Computed values

Q: What does r2SCAN give for La3Zn3Sn2 in Cmcm?
A: The real part of the dielectric function at 633 nm is 2.8 and the ε″(633 nm) is 16.

Q: What does HSE06 give for CsPbCrCl₆ in P312, trigonal?
A: The largest sphere-integrated Cr moment magnitude is 2.77 μ_B.